First-principles data

r²SCAN+rVV10 gives Al2BN3 in #38 (remark: doubtful: the cell and its end members may not have kept one structure) a formation energy referenced to the P-6m2 phases of BN and AlN of 120.1 meV per atom.